Task: estimate the r²SCAN+rVV10 result for HfB2(10-11)/Bi2Se3O10(110).
Answer: minimum atom–atom distance between film and substrate 1.42 angstrom and dipole-induced potential shift at the interface -0.332 eV

Q: What does r²SCAN+rVV10 give for cubic C(110)/hexagonal CdSe(11-20)?
A: The minimum atom–atom distance between film and substrate is 2.01 angstrom.

Task: estimate the r²SCAN+rVV10 result for GaP(100)/LaCuOSe(101).
Answer: W_sep 0.665 J/m^2, minimum atom–atom distance between film and substrate 1.93 angstrom and dipole-induced potential shift at the interface 0.696 eV

Q: What does r²SCAN+rVV10 give for the BiTeCl/MoS2 vdW heterojunction?
A: The binding energy per unit area is 12.3 meV Å⁻², the interlayer spacing is 3.31 angstrom and the interface dipole (ID) is -0.0208 eV.